Simulation summary

Task: estimate the hybrid DFT (HSE06) result for interstitial Ti in stibnite antimony trisulfide (remark: a lower state may be missing; less sure for a partly filled d or f shell; this method missed its lab check).
Answer: E(4+/3+) - E_VBM 0.75 eV and E_CBM - E(4+/3+) 1.08 eV

Task: estimate the DD-PBE0 on r2SCAN geometries result for an extra Ir atom in densified amorphous SiO2 (mean over cells' lowest sites) (remark: not checked against measurements; the glass is a bond-switching model).
Answer: E(3+/2+) - E_VBM 2.22 eV, E(2+/1+) - E_VBM 4.37 eV, E(1+/0) - E_VBM 4.71 eV and E(0/1−) - E_VBM 6.76 eV

Task: estimate the dielectric-dependent range-separated hybrid r2SCAN result for O_Se in the top Se plane paired with the nearest-site O_Se in the bottom plane of free-standing ML 2H-MoSe2 (remark: the defect holds the carrier little better than the perfect sheet does; a charge is only barely stable; such values missed their lab check).
Answer: E(0/1−) - E_VBM 2.38 eV, E_CBM - E(0/1−) 0.05 eV and defect level ε(0/-1) with respect to the vacuum level -3.60 eV

Q: What does hybrid DFT (HSE06) give for a Si-on-C antisite paired with an Al-on-Si substitution in 4H-silicon carbide (P63mc) (in its lowest form at each charge) (remark: the pair may not be bound; not checked against measurements)?
A: The E(0/1−) - E_VBM is 1.47 eV, the pressure coefficient of the (0/-1) charge transition level with respect to the valence band edge is 10 meV/GPa and the ∂(E_CBM − ε(0/-1))/∂P is -8 meV/GPa.

Task: estimate the hybrid DFT (HSE06) result for a Zr-on-Al substitution paired with a La-on-Al substitution in α-alumina (R-3c) (in its lowest form at each charge) (remark: its two charges lie on unlike sites or axes; not checked against measurements).
Answer: E(0/1−) - E_VBM 7.02 eV, pressure coefficient of the (0/-1) charge transition level with respect to the valence band edge 20 meV/GPa and ∂(E_CBM − ε(0/-1))/∂P 31 meV/GPa

Task: estimate the hybrid DFT (HSE06) result for a Se-on-O substitution in ordered Hf0.5Zr0.5O2 (Cmmm) (on the 4j site with 2 Hf + 1 Zr neighbours at a mean 2.10 Å) (remark: an unsure finite-size correction; the host's gap may be too narrow).
Answer: E(6+/4+) - E_VBM 1.57 eV and E_CBM - E(6+/4+) 3.79 eV

Q: What does r2SCAN with HSE06 band edges give for interstitial Ta in InAlP2 (P-4m2) (remark: a lower state may be missing; spin-orbit coupling matters here, and is left out; less sure for a partly filled d or f shell; a charge may not be stable)?
A: The E(0/1−) - E_VBM is 2.18 eV and the E_CBM - E(0/1−) is 0.09 eV.

Q: What does DFT (r2SCAN) give for a C-on-O substitution paired with an As-on-Si substitution in alpha-quartz silica (P3221) (in its lowest form at each charge) (remark: not checked against measurements)?
A: The E(0/1−) - E_VBM is 4.39 eV, the pressure coefficient of the (0/-1) charge transition level with respect to the valence band edge is 39 meV/GPa and the ∂(E_CBM − ε(0/-1))/∂P is 54 meV/GPa.

Task: estimate the hybrid DFT (HSE06) result for a Pd-on-Sc substitution in monoclinic ordered Sc0.125Al0.875N (Cm) (an ordered alloy) (remark: less sure for a partly filled d or f shell; the host's gap may be too narrow).
Answer: E(2+/1+) - E_VBM 0.55 eV, E_CBM - E(2+/1+) 4.80 eV, E(1+/0) - E_VBM 1.38 eV, E_CBM - E(1+/0) 3.96 eV, E(0/1−) - E_VBM 2.73 eV and E_CBM - E(0/1−) 2.62 eV

Task: estimate the DD-PBE0 on r2SCAN geometries result for an interstitial W atom in a-SiOₓ (x = 1.5) (mean over cells' lowest sites) (remark: not checked against measurements; the glass is a bond-switching model).
Answer: E(2+/1+) - E_VBM 1.41 eV and E(1+/0) - E_VBM 2.02 eV

Task: estimate the hybrid DFT (HSE06) result for an adatom of In on free-standing monolayer 1T-ZrS2 (remark: a shallow level, mostly set by the cell's size; depends on the cell's size; such values missed their lab check).
Answer: E(1+/0) - E_VBM 1.80 eV, E_CBM - E(1+/0) 0.25 eV and defect level ε(+1/0) with respect to the vacuum level -5.31 eV

Task: estimate the hybrid DFT (HSE06) result for Ge on Ga's site next to interstitial N in wurtzite GaN (P63mc) (net spin 1 μB at charge +1 and 0 μB at charge 0).
Answer: E(1+/0) - E_VBM 1.81 eV and E_CBM - E(1+/0) 1.40 eV

Q: What does hybrid DFT (HSE06) give for Ca on Ga's site in zinc-blende GaSb (F-43m) (remark: an unsure finite-size correction; spin-orbit coupling matters here, and is left out; may be too deep; not checked against measurements)?
A: The E(0/1−) - E_VBM is 0.02 eV and the E_CBM - E(0/1−) is 0.86 eV.

Task: estimate the DD-RSH-CAM result for Pd on Al's site in AlSb (F-43m) (remark: spin-orbit coupling matters here, and is left out; less sure for a partly filled d or f shell).
Answer: E(1+/0) - E_VBM 0.25 eV, E_CBM - E(1+/0) 1.54 eV, E(0/1−) - E_VBM 0.63 eV, E_CBM - E(0/1−) 1.16 eV, E(1−/2−) - E_VBM 1.10 eV and E_CBM - E(1−/2−) 0.69 eV

Task: estimate the DFT (r2SCAN) result for an extra Co atom in amorphous ZrSiO4 (mean over cells' lowest sites) (remark: not checked against measurements; a learned potential made the glass; charge or spin leaves the guest in some cells).
Answer: E(1+/0) - E_VBM 3.50 eV and E(0/1−) - E_VBM 3.99 eV

Q: What does DD-r2SCAN give for substitutional S paired with substitutional In in silicon (net spin 0 μB at charge +1 and 1 μB at charge 0)?
A: The E(1+/0) - E_VBM is 0.88 eV and the E_CBM - E(1+/0) is 0.26 eV.

Q: What does hybrid DFT (HSE06) give for interstitial Co in zircon (ZrSiO4) (remark: a lower state may be missing; less sure for a partly filled d or f shell; the host's gap may be too narrow; this method missed its lab check)?
A: The E(3+/2+) - E_VBM is 1.11 eV, the E_CBM - E(3+/2+) is 5.35 eV, the E(2+/1+) - E_VBM is 3.13 eV, the E_CBM - E(2+/1+) is 3.33 eV, the E(1+/0) - E_VBM is 5.62 eV and the E_CBM - E(1+/0) is 0.84 eV.

Q: What does DD-RSH-CAM give for a Ge-on-Zn substitution in zinc-blende ZnS (remark: a charge may not be stable)?
A: The E(2+/1+) - E_VBM is 2.18 eV, the E_CBM - E(2+/1+) is 1.91 eV, the E(1+/0) - E_VBM is 2.24 eV, the E_CBM - E(1+/0) is 1.85 eV, the E(0/1−) - E_VBM is 4.03 eV and the E_CBM - E(0/1−) is 0.06 eV.

Q: What does DD-RSH-CAM give for an Au-on-Li substitution in ferroelectric lithium niobate (remark: spin-orbit coupling matters here, and is left out; less sure for a partly filled d or f shell)?
A: The E(4+/2+) - E_VBM is 2.40 eV, the E_CBM - E(4+/2+) is 3.79 eV, the E(2+/0) - E_VBM is 2.96 eV and the E_CBM - E(2+/0) is 3.23 eV.

Task: estimate the hybrid DFT (HSE06) result for an Al vacancy defect paired with a Si-on-Al substitution in aluminum nitride (net spin 2 μB at charge 0 and 1 μB at charge -1).
Answer: E(0/1−) - E_VBM 2.00 eV and E_CBM - E(0/1−) 3.60 eV

Q: What does DD-r2SCAN give for a C-on-O substitution in o-hafnium oxide (Pca21) (on the O site with 3 Hf neighbours at a mean 2.10 Å, net spin 1 μB at charge +1 and 0 μB at charge 0, in a metastable form at charge +1)?
A: The E(1+/0) - E_VBM is 3.51 eV and the E_CBM - E(1+/0) is 3.37 eV.

Task: estimate the DD-r2SCAN result for O on N's site next to a vacancy of N in β-Si3N4 (P63/m) (on the N site with 3 Si neighbours at a mean 1.73 Å and the N site with 3 Si neighbours at a mean 1.74 Å, net spin 1 μB at charge -1 and 0 μB at charge -2).
Answer: E(1−/2−) - E_VBM 4.88 eV and E_CBM - E(1−/2−) 2.07 eV

Task: estimate the HISS result for a Co-on-Ti substitution in anatase titanium dioxide (I41/amd) (net spin 4 μB at charge -1 and 3 μB at charge -2) (remark: this method missed its lab check).
Answer: E(1−/2−) - E_VBM 2.66 eV and E_CBM - E(1−/2−) 1.80 eV

Q: What does r2SCAN with HSE06 band edges + a polaron self-interaction correction give for an Er-on-Al substitution in rhombohedral lanthanum aluminate (R-3c) (remark: r2SCAN misplaces the host's 4f levels; the host's gap may be too narrow)?
A: The E(1+/0) - E_VBM is 0.65 eV and the E_CBM - E(1+/0) is 4.67 eV.